Computed values

PBEsol gives TiWC [P3m1] a lowest ω_opt(Γ) (< 0 if imaginary) of 185.7 cm^-1.
PBEsol predicts that TaNbP2 [P-6m2, No. 187] has a C13 of 173.7 GPa, a C33 of 256.6 GPa, a C44 of 104.7 GPa, a polycrystalline Poisson's ratio ν (Hill average) of 0.347, a longitudinal wave speed c_L in a polycrystal of 5.632 km s⁻¹ and a polycrystalline transverse sound velocity of 2.727 km s⁻¹.
PET-OMAD-S (machine-learned potential) gives ZrTi3Si4 [Pm] (+3% biaxial strain in the (100) plane) an energy difference ΔE with respect to the unstrained lattice of 24.05 meV/atom and a mean in-plane normal stress in the tension-positive convention of 8.005 GPa.
HSE03 gives an atomically thin sheet of Mo4SSeTe6 (remark: doubtful: this k-mesh is coarse for a metal) a work function of 4.92 eV.